We ran DFT (r2SCAN) on the (01-11) face of low quartz (SiO2) and found that its γ_surf is 1.26 J m-2. Measurements on SiO2 (quartz, P3121) find a mean surface energy of 0.78 J/m² (powder).